An In atom (bonded to 5 O at 2.04 to 2.28 Å) in InGaZnO4 in a low-density amorphous state at 5.53 g/cm³ (melt-quench model no. 8, without defects) was studied in r2SCAN with semicore states (remark: such values missed their lab check, which had only other elements; a learned potential made the glass), where its C_Q (e²qQ/h) of ¹¹⁵In equals 335 MHz.